First-principles data

Cr3RuV4 (Pmmm), neutral O_i defect, 32-atom cell
functional: r2SCAN
mean density of states in a window of roughly ±0.4 eV centred on E_F: 0.628 states/eV per atom

Y6BiSe5 (C2/m)
functional: PBEsol
mean density of states in a window of roughly ±0.4 eV centred on E_F: 0.446 states/eV per atom
Hill shear modulus: 37.52 GPa
VRH-averaged elastic modulus E: 97.34 GPa
VRH Poisson's ratio: 0.297
isotropic aggregate V_P: 4.476 km/s
polycrystalline shear wave velocity: 2.404 km/s